[mTASK] Ga2SbS4 (I4/m) (remark: doubtful: the average over energy may be far from the value at the Fermi level itself, and can even change the other way): density of states within about 0.4 eV of the Fermi energy = 0.382 states/eV per atom
[WC] delta-TiN: density of states within about 0.4 eV of the Fermi energy = 0.415 states/eV per atom
[optB88-vdW] ThSi2-type YSi2 (I41/amd), As substituting for Si, 1 in 20: density of states within about 0.4 eV of the Fermi energy = 0.436 states/eV per atom
[PBEsol] Nb2CSb (R-3m): density of states within about 0.4 eV of the Fermi energy = 0.657 states/eV per atom
[PBEsol] Sc-Cr-Pt compound Sc2CrPt9 (P4/mmm), point defect Ta_Sc, substituted fraction x = 1/4: density of states within about 0.4 eV of the Fermi energy = 0.745 states/eV per atom, degree of spin polarisation around EF = 40.67 %, net spin magnetic moment per cell = 5.329 Bohr magnetons, largest single-site spin moment (m_max) = 2.911 Bohr magnetons
[optPBE-vdW] Ta-Fe-Au compound TaFe4Au (F-43m), neutral point defect V_Ta, 24 atoms/cell: density of states within about 0.4 eV of the Fermi energy = 0.892 states/eV per atom, degree of spin polarisation around EF = -24.23 %, net spin magnetic moment per cell = 31.25 Bohr magnetons, largest single-site spin moment (m_max) = 2.106 Bohr magnetons
[BEEF-vdW] Ca3Pd2Au7 (C2/m), Zr substituting for Ca (20-fold site), 1 in 9: density of states within about 0.4 eV of the Fermi energy = 0.473 states/eV per atom
[BEEF-vdW] TiAl3-type Pd3In, point defect Pt_In, substituted fraction x = 1/8: density of states within about 0.4 eV of the Fermi energy = 0.741 states/eV per atom